Compound & Space group & Method & Modulus of elasticity in shear [GPa] & Young's modulus (Y) [GPa] & Transverse contraction ratio & ρ_calc [g/cc] & Bulk modulus (K) [GPa] & Universal elastic anisotropy (A_U) \\
\hline
AgFe2Hf3 & #123 & r2SCAN & 56.2 & 148 & 0.31 & 12.2 & 132 & 0.10 \\
Zn3BaGe2 & #12 & r2SCAN & 23.9 & 62.8 & 0.31 & 6.32 & 56.4 & 0.68 \\